DFT results

[r2SCAN + Boltzmann transport] Os2Al3-type Ru2Al3(110) with one adsorbed O atom per cell, 155 Å² surface cell (remark: this method missed its lab check on pure metals): 1 - p (0 for a specular surface) = 0.748, current-direction-averaged slope of film resistivity versus inverse thickness per surface, thick-film limit = 38.12 μΩ cm nm, resistivity increase due to surface scattering times film thickness, per surface, for thick films carrying current along [1-10] = 24.43 μΩ cm nm, resistivity increase due to surface scattering times film thickness, per surface, for thick films carrying current along [001] = 51.79 μΩ cm nm, per-defect diffuse scattering cross section = 51.2 Å², defect-induced increase in the resistivity-thickness product, scaled to a defect density of 1 nm⁻² = 26.08 μΩ cm nm
[r2SCAN + Boltzmann transport] CsCl-type RuAl(110) with 8.0 C atoms per nm², deposited at random and annealed, mean of 2 samples, 101 Å² surface cell (remark: this method missed its lab check on pure metals): 1 - p (0 for a specular surface) = 0.621, current-direction-averaged slope of film resistivity versus inverse thickness per surface, thick-film limit = 6.77 μΩ cm nm, resistivity increase due to surface scattering times film thickness, per surface, for thick films carrying current along [001] = 3.08 μΩ cm nm, resistivity increase due to surface scattering times film thickness, per surface, for thick films carrying current along [1-10] = 10.46 μΩ cm nm
[r2SCAN + Boltzmann transport] Si-terminated C11b WSi2(001) with a flat, clean surface, cut with its top layer 1.32 Å above the next (Si) layer, primitive surface cell (remark: this method missed its lab check on pure metals): 1 - p (0 for a specular surface) = 0.005, (ρ_film − ρ0)·t/2 for a thick film with two identical surfaces = 0.29 μΩ cm nm, degree of diffuse electron scattering 1 - p without relaxation (0 when purely specular) = 0.005, excess resistivity × film thickness per surface, thick-film limit, assuming completely diffuse surface scattering = 55.82 μΩ cm nm
[LAK + Boltzmann transport] O-covered IrAl(110) (CsCl structure type), 15.8 O atoms nm⁻², random deposition followed by annealing, arithmetic mean, n = 2 samples, simulation cell 101 Å² in area (remark: the same calculation in r2SCAN missed its lab check on pure metals; a wider cell would probably scatter more): 1 - p (0 for a specular surface) = 0.477, current-direction-averaged slope of film resistivity versus inverse thickness per surface, thick-film limit = 23.30 μΩ cm nm, resistivity increase due to surface scattering times film thickness, per surface, for thick films carrying current along [001] = 13.20 μΩ cm nm, resistivity increase due to surface scattering times film thickness, per surface, for thick films carrying current along [1-10] = 33.71 μΩ cm nm
[r2SCAN + Boltzmann transport] bcc Mo(110) capped with a thin melt-quenched SiO2 layer, overlayer of 40 atoms/nm², configurational average (n = 2), 112 Å² surface supercell (remark: this method missed its lab check; a learned potential made the layer): 1 - p (0 for a specular surface) = 0.717, current-direction-averaged slope of film resistivity versus inverse thickness per surface, thick-film limit = 7.55 μΩ cm nm, resistivity increase due to surface scattering times film thickness, per surface, for thick films carrying current along [001] = 8.94 μΩ cm nm, resistivity increase due to surface scattering times film thickness, per surface, for thick films carrying current along [1-10] = 6.16 μΩ cm nm
[r2SCAN + Boltzmann transport] D022 Al3Ti(112) roughened by 0.5 monolayer of its own atoms on random lattice sites, mean of 2 samples, 110 Å² surface cell (remark: this method missed its lab check on pure metals): 1 - p (0 for a specular surface) = 0.889, current-direction-averaged slope of film resistivity versus inverse thickness per surface, thick-film limit = 22.46 μΩ cm nm, resistivity increase due to surface scattering times film thickness, per surface, for thick films carrying current along [11-1] = 26.21 μΩ cm nm, resistivity increase due to surface scattering times film thickness, per surface, for thick films carrying current along [1-10] = 18.71 μΩ cm nm
[r2SCAN + Boltzmann transport] bcc W(110) capped with a thin melt-quenched SiO2 layer, overlayer of 40 atoms/nm², configurational average (n = 2), 114 Å² surface supercell (remark: this method missed its lab check; a learned potential made the layer): 1 - p (0 for a specular surface) = 0.637, current-direction-averaged slope of film resistivity versus inverse thickness per surface, thick-film limit = 9.27 μΩ cm nm, resistivity increase due to surface scattering times film thickness, per surface, for thick films carrying current along [001] = 11.88 μΩ cm nm, resistivity increase due to surface scattering times film thickness, per surface, for thick films carrying current along [1-10] = 6.66 μΩ cm nm
[PBEsol + Boltzmann transport] Al-terminated θ-CuAl2(110) with 8.0 C atoms per nm², deposited at random and annealed, mean of 2 samples, cut with its top layer 1.35 Å above the next (Al) layer, termination variant 1, 163 Å² surface cell (remark: the same calculation in r2SCAN missed its lab check on pure metals): 1 - p (0 for a specular surface) = 0.903, current-direction-averaged slope of film resistivity versus inverse thickness per surface, thick-film limit = 11.28 μΩ cm nm, resistivity increase due to surface scattering times film thickness, per surface, for thick films carrying current along [001] = 10.29 μΩ cm nm, resistivity increase due to surface scattering times film thickness, per surface, for thick films carrying current along [1-10] = 12.27 μΩ cm nm